r2SCAN+rVV10//rev-vdW-DF2 run on step Rh(acac)(CO)2* → Rh(CH3C(O)CHC(CH2)O)(CO)2* + H* on the (111) surface of rhodium precovered with 11.4 Al atoms per square nanometre, 1.57 nm² cell, acac: acetylacetonate (remark: the same calculation in rev-vdW-DF2 missed its lab check on clean surfaces' barriers; the layer has a lower arrangement that the search missed; the surface itself rearranges; the search may have missed a lower arrangement of the layer; the slab's lower magnetic state isn't used; further bonds break past the saddle) finished: transition-state energy relative to the gas-phase reactant = -3.31 eV